Crystal & Symmetry & System & Theory & Remark & Incompressibility [GPa] \\
\hline
W₃MoCu₂Ru₁₀ & #123 & - & PET-OMat-S (machine-learned potential) & - & 271 \\
CsAuS₂O₈ & #2 & - & MACE-MPA-0 (machine-learned potential) & - & 15 \\
Ta3NbMo2 & I4/mmm & I4/mmm order with 67% unlike pairs & PET-OMAD-S (machine-learned potential) & - & 194 \\
Hf2OsSi2 & C2/m & - & PET-OMat-S (machine-learned potential) & - & 180 \\
RbLiRhF₆ & #149 & - & GGA-PBEsol & - & 27 \\
SrLaFeSnO₆ & #7 & - & GGA-PBEsol & not the ground state & 161 \\
LaRuRhPt₃ & #74 & - & SevenNet-l3i5 (machine-learned potential) & - & 186 \\
BiNbO₄ & #63 & - & PET-MAD-S 1.6 (machine-learned potential) & - & 56 \\
LiGeBiS₃ & #156 & - & GGA-PBEsol & - & 50 \\
Co₂Fe₂Ni₃ & #8 & - & EAM (force field) & - & 158 \\
HgZn₄Se₄Te & #160 & - & Stillinger-Weber (force field) & - & 67 \\
Cr₄BC & #127 & - & PET-OMat-S (machine-learned potential) & - & 288 \\